First-principles data

r²SCAN+rVV10 predicts that Cr2PtRb2Te4 (Fmmm, #69) has an energy of formation of -0.66 eV/atom.
r²SCAN+U+rVV10 predicts that NiBi3O6 (P1, #1) has an energy of formation of -1.26 eV/atom.